crystal, space group, functional, result
RbAmGeS4, P21, r²SCAN+rVV10, "sizes of spin moments (with spin-orbit coupling, Am) 5.69 μB; net spin moment (with spin-orbit coupling) 5.85 μB per formula unit"
NbFeRuSn, "F-43m, No. 216", DFT-r2SCAN, "sizes of spin moments (with spin-orbit coupling, Fe) 2.37 μB; sizes of spin moments (with spin-orbit coupling, Ru) 0.21 μB"
RaVSe3, "Cmc21, No. 36", r²SCAN+rVV10, "sizes of spin moments (with spin-orbit coupling, V) 1.13 μB; net spin moment (with spin-orbit coupling) 1.01 μB per formula unit"
Ba2UCu2As4, "C2/m, No. 12", r²SCAN+rVV10, "sizes of spin moments (with spin-orbit coupling, U) 1.51 μB"
Ba6NiPt, "P-31c, No. 163", DFT-r2SCAN, "sizes of spin moments (with spin-orbit coupling, Ni) 0.16 μB; net spin moment (with spin-orbit coupling) 0.21 μB per formula unit"
MnPt5, "P-62m, No. 189", DFT-r2SCAN, "sizes of spin moments (with spin-orbit coupling, Mn) 4.10 μB"
KCdPuCl6, "P-31c, No. 163", r²SCAN+rVV10, "sizes of spin moments (with spin-orbit coupling, Pu) 4.55 μB; net spin moment (with spin-orbit coupling) 4.86 μB per formula unit"
Ra2UO4, "Pbam, No. 55", r²SCAN+U, "sizes of spin moments (with spin-orbit coupling, U) 1.52 μB"
mullite-type Bi2Fe2Ga2O9, -, r²SCAN+U, "sizes of spin moments (with spin-orbit coupling, Fe) 3.98 μB"
Ti4Bi3, "I-43d, No. 220", DFT-r2SCAN, "sizes of spin moments (with spin-orbit coupling, Ti) 1.07 μB"
BaPu2F8, "P-1, No. 2", r²SCAN+U, "sizes of spin moments (with spin-orbit coupling, Pu) 4.28 μB"
FrCmO2, "P63/mmc, No. 194", DFT-r2SCAN, "sizes of spin moments (with spin-orbit coupling, Cm) 6.26 μB"
NaOsCl5, "C2/c, No. 15", r²SCAN+rVV10, "sizes of spin moments (with spin-orbit coupling, Os) 1.05 μB"
Hf2Ta5Fe6, "R-3m, No. 166", DFT-r2SCAN, "sizes of spin moments (with spin-orbit coupling, Fe) 2.23 μB"
CsPuBr2Cl6, "P-1, No. 2", r²SCAN+U, "sizes of spin moments (with spin-orbit coupling, Pu) 3.07 μB; net spin moment (with spin-orbit coupling) 2.87 μB per formula unit"
Mg2FeIrAs2, "P-1, No. 2", DFT-r2SCAN, "sizes of spin moments (with spin-orbit coupling, Fe) 2.77 μB"
TlUCl6, "C2/m, No. 12", r²SCAN+rVV10, "sizes of spin moments (with spin-orbit coupling, U) 1.00 μB"
YScSbSe, "R3m, No. 160", r²SCAN+rVV10, "sizes of spin moments (with spin-orbit coupling, Y) 0.18 μB; net spin moment (with spin-orbit coupling) 0.66 μB per formula unit"
Heusler Ni2MnSn, "Fm-3m, No. 225", DFT-r2SCAN, "sizes of spin moments (with spin-orbit coupling, Ni) 0.31 μB; sizes of spin moments (with spin-orbit coupling, Mn) 3.85 μB; net spin moment (with spin-orbit coupling) 4.46 μB per formula unit"
K2CuHgF6, "I4/m, No. 87", r²SCAN+U, "sizes of spin moments (with spin-orbit coupling, Cu) 0.79 μB"
Fr2KMnF6, "I4/mmm, No. 139", r²SCAN+U, "sizes of spin moments (with spin-orbit coupling, Mn) 3.31 μB; net spin moment (with spin-orbit coupling) 4.00 μB per formula unit"
Rb2TaBr4F2, "C2/m, No. 12", r²SCAN+rVV10, "sizes of spin moments (with spin-orbit coupling, Ta) 0.32 μB"
HfTi2Zn9, "R-3m, No. 166", DFT-r2SCAN, "sizes of spin moments (with spin-orbit coupling, Ti) 1.00 μB"
KTlReF6, P-31c, DFT-r2SCAN, "sizes of spin moments (with spin-orbit coupling, Re) 1.45 μB; net spin moment (with spin-orbit coupling) 2.94 μB per formula unit"